With PET-MAD-S 1.6 (machine-learned potential), we obtain for Nb2TiC3 [Immm] (remark: without LO-TO splitting) a maximum zone-center phonon frequency (no LO-TO splitting) of 638 cm⁻¹.
Calculations on cobalt silicide (Co₃Si) [No. 221] (biaxial ε∥ = +0.75%, (111) plane) with r2SCAN meta-GGA (remark: without LO-TO splitting) yield a maximum zone-center phonon frequency (no LO-TO splitting) of 319 cm⁻¹.